DFT results

1. antiferrodistortive STO, H_i–v_O center, defect charge +1, Cs symmetry, near-C2v geometry: DFT-r2SCAN (remark: the perfect host has unstable modes in r2SCAN; the H fills the vacancy) mean distance from H to 2 Ti neighbours (for the defect's H, 70-site cell, one k-point) 2.052 Å, net spin moment 0 μB